{"compound": "ZrWSi₄", "space_group": "No. 22", "system": "constrained to the TiWSi₄ lattice", "method": "MS2", "N(E) within ~0.2 eV of E_F [states/eV per atom]": 0.255}
{"compound": "Ta₃Sn", "space_group": "No. 221", "method": "PBEsol", "remark": "doubtful", "mean Fermi speed [10⁵ m/s]": 3.091}
{"compound": "NbSSe", "space_group": "P3m1", "system": "+2.4% biaxial strain in the (0001) plane", "method": "PBE+D3(BJ)", "volume [Å3/atom]": 20.0}
{"compound": "4H-silicon carbide", "system": "biaxial ε_∥ = +1.5%, (0001) plane", "method": "LDA", "strain along the (0001) plane normal [%]": -0.305}
{"compound": "HZO", "space_group": "No. 65", "method": "PBE", "volume [Å3/atom]": 12.9}
{"compound": "Li₂TaNbS₆", "space_group": "No. 146", "system": "biaxial ε_∥ = -2%, (0001) plane", "method": "PBE", "E_strain [meV/atom]": 4.695, "average in-plane normal stress (+ tensile, − compressive) [GPa]": -1.971}
{"compound": "PbCdSSe", "space_group": "Pmm2", "system": "on the lattice of PbMgSSe", "method": "PBE", "N(E) within ~0.2 eV of E_F [states/eV per atom]": 0.074}
{"compound": "YHfRu₂", "space_group": "No. 123", "system": "biaxial ε_∥ = -2.4%, (001) plane", "method": "PBE", "remark": "doubtful", "E_strain [meV/atom]": 22.22}
{"compound": "Ge₂S₃Se", "space_group": "No. 156", "system": "constrained to the Sn₂S₃Se lattice", "method": "PBE+D3(BJ)", "remark": "without LO-TO splitting", "highest-frequency Γ mode without LO–TO splitting [1/cm]": 339}
{"compound": "Sn₂Ge₃Si₇", "space_group": "No. 8", "method": "PET-MAD-S 1.6 (machine-learned potential)", "volume [Å3/atom]": 22.9}
{"compound": "ThRu2Ge2", "space_group": "I4/mmm", "method": "r2SCAN+rVV10", "volume [Å3/atom]": 18.1}
{"compound": "TmNi₂Ga₂Al", "space_group": "No. 191", "method": "PBE", "lattice parameter a [angstrom]": 8.939, "c lattice constant [angstrom]": 4.054}
{"compound": "Pb₃ZrSn₂O₉", "space_group": "No. 25", "method": "r2SCAN+rVV10", "E_f [eV/atom]": -2.01}
{"compound": "WPCl", "system": "2D sheet", "method": "HSE06@PBE", "remark": "doubtful", "EA [eV]": 5.13}
{"compound": "Zr₂Fe₃Ge", "space_group": "No. 194", "system": "+3% uniaxial strain parallel to [0001]", "method": "AM05", "theoretical band gap E_g [eV]": 0.00}
{"compound": "scandium tantalate", "space_group": "No. 15", "system": "constrained to the YTaO₄ lattice", "method": "PBEsol", "average nearest-neighbour interatomic distance [angstrom]": 1.979, "mean distance between the scandium site and the 8 closest atoms [angstrom]": 2.348}
{"compound": "Ni₇Ga₂Ge₂", "space_group": "No. 187", "method": "PBE", "lattice parameter a [angstrom]": 3.988, "c lattice constant [angstrom]": 9.961}
{"compound": "Cd₃GaN", "space_group": "No. 221", "method": "AM05", "remark": "without LO-TO splitting", "highest-frequency Γ mode without LO–TO splitting [1/cm]": 378}
{"compound": "PbGa₂Te₄", "space_group": "No. 119", "method": "PBE", "volume [Å3/atom]": 31.5}
{"compound": "Cu₂ScGaO₄", "space_group": "No. 164", "method": "SevenNet-0 (machine-learned potential)", "VRH shear modulus G [GPa]": 37.61, "E_Hill [GPa]": 103.3, "elastic modulus C11 [GPa]": 178.6, "elastic modulus C12 [GPa]": 82.15, "elastic modulus C13 [GPa]": 97.85, "elastic modulus C33 [GPa]": 393.4}
{"compound": "CuSn₂GeO₄", "space_group": "No. 8", "method": "rev-vdW-DF2", "E_f [eV/atom]": -1.03}
{"compound": "1T-SnSe2", "space_group": "P-3m1", "system": "-1% uniaxial strain along [1-100]", "method": "rev-vdW-DF2", "E_strain [meV/atom]": 0.693, "uniaxial tensile stress (negative in compression) [GPa]": -0.827}
{"compound": "LaLuAl₂O₆", "space_group": "No. 164", "system": "biaxial ε_∥ = +0.75%, (112̄0) plane", "method": "PBE+D3(BJ)", "theoretical band gap E_g [eV]": 3.32}
{"compound": "CsK₃Cl₄", "space_group": "No. 221", "system": "biaxial ε_∥ = +1.6%, (001) plane", "method": "CHGNet 0.3.0 (machine-learned potential)", "remark": "without LO-TO splitting", "highest-frequency Γ mode without LO–TO splitting [1/cm]": 138}
{"compound": "PbCdTe₂", "space_group": "No. 166", "system": "+2.4% uniaxial strain parallel to [0001]", "method": "PBE", "theoretical band gap E_g [eV]": 0.00}
{"compound": "HgZn5Se3Te3", "space_group": "P3m1", "method": "PBEsol", "volume [Å3/atom]": 26.1}
{"compound": "Mg₂PBr", "space_group": "No. 160", "method": "SevenNet-0+D3(BJ) (machine-learned potential)", "remark": "without LO-TO splitting", "highest-frequency Γ mode without LO–TO splitting [1/cm]": 424}
{"compound": "Tl-2201 (Tl-2201)", "space_group": "No. 139", "system": "-1% uniaxial strain parallel to [001]", "method": "PBEsol", "N(E) within ~0.4 eV of E_F [states/eV per atom]": 0.123, "E_strain [meV/atom]": 0.524}
{"compound": "In₆Ga₂Te₃Se₅", "space_group": "No. 6", "system": "biaxial ε_∥ = +1%, (001) plane", "method": "PBE+D3(BJ)", "volume [Å3/atom]": 30.7}
{"compound": "InGa₃SeS₃", "space_group": "No. 156", "system": "biaxial ε_∥ = +0.8%, (0001) plane", "method": "GW (G₀W₀@PBE)", "theoretical smallest valence-to-conduction band gap at the same k-point [eV]": 1.828}
{"compound": "Sr₃HfMn₂O₉", "space_group": "No. 123", "method": "LDA", "remark": "not the ground state; doubtful: it includes the strain energy of another functional's geometry", "E_f [eV/atom]": -3.07}
{"compound": "ScZnInO₄", "space_group": "No. 160", "method": "PBEsol", "remark": "without LO-TO splitting", "highest-frequency Γ mode without LO–TO splitting [1/cm]": 622}